Simulation summary

Compound	System	Method	Remark	Result
amorphous multicomponent oxide with In, Ga and Zn cations in a mole ratio of 3:1:1	In atom (bonded to 5 O; to 6 O without the defect; 2.50 Å from the defect) at an O vacancy holding one H (charge +1; as H on metal; the missing O was bonded to 3 In and 1 Ga; nearest metals Ga at 2.0 Å, In at 2.3 Å, In at 2.4 Å, In at 2.5 Å and In at 2.9 Å)	LAK on r2SCAN geometries	such values missed their lab check, which had only other elements; a learned potential made the glass	indium-115 quadrupolar coupling C_Q -197 MHz
Cu (111), bare	reaction HfCp(NMe2)3 → C11H22HfN3* + H* (by C-H scission; HfCp(NMe2)3 = (cyclopentadienyl)tris(dimethylamido)hafnium) at a full inhibitor layer of methanethiol (bound by MeSH → CH3S* + ½ H2; 6.1 per nm²), 1.48 nm² supercell	r2SCAN+rVV10	not checked against measurements; the inhibitors move aside, over an unknown barrier	transition-state energy relative to the separated reactants 1.45 eV; energy barrier with respect to the adsorbed state 2.20 eV; inhibitor-induced shift in transition-state energy (inhibited minus uninhibited surface, each at its best site) 2.09 eV
dissociative attachment process e + ReO3Cl → O + ReO2Cl⁻ in the gas phase	-	B2GP-PLYP-D3(BJ)//ωB97X-D3(BJ)	not checked against measurements	0 K thermochemical threshold energy 3.86 eV
Si2H6* → SiH3SiH2* + H* on Ru(0001) already carrying 11.8 × 10¹⁴ O adatoms/cm²	surface cell area 1.02 nm²	optB88-vdW//rev-vdW-DF2	not checked against measurements; it may split as it lands	surface reaction energy ΔE, each adsorbate in its own cell -0.44 eV
bare C54-TiSi2(001)	C atom (bonded to 3 H and C; C-C 1.50 Å) of intact adsorbed acetylacetone (enol), coverage 0.64 per nm²	r2SCAN+rVV10	the thin slab distorts; the surface is metastable, as it has a lower form	C–H bond length 1.09 Å; height along the surface normal, measured from the adsorbate-free slab's topmost heavy atom 4.1 Å
monoclinic hafnium dioxide	pair made of a substitutional F impurity at the O site and an O monovacancy, lowest-energy structure taken separately for each charge	r2SCAN meta-GGA	not checked against measurements	(-1/0) acceptor level above the valence band 4.54 eV; rate of change with pressure of ET − EV for the (0/-1) level 11 meV/GPa; d[EC − ε(0/-1)]/dP -6 meV/GPa
amorphous multicomponent oxide with In, Ga and Zn cations in a mole ratio of 1:3:6	In atom (bonded to 6 O at 2.08 to 2.31 Å), non-defective cell, melt-quench realization 2	r2SCAN meta-GGA	such values missed their lab check, which had only other elements; a learned potential made the glass	indium-115 quadrupolar coupling C_Q 169 MHz; electric-field-gradient (EFG) asymmetry η 0.89
one additional O atom incorporated in an amorphous W4N matrix	avg. over cells, w/o tunneling	PBEsol + harmonic transition-state theory on rescaled r2SCAN geometries and vibrations	not checked against measurements; the glass itself settled at a site, which makes this unsure; a most stable site has a host atom moved to another place, and a lower one may have been missed; for H in metallic glasses such barriers are mostly above the measured ones; a learned potential made the glass; may be off by several orders of magnitude	log10 of the diffusion coefficient in m²/s at 25 °C -42.6; log10 of the diffusion coefficient in m²/s at 100 °C -35.4; log10 of the diffusion coefficient in m²/s at 400 °C -22.5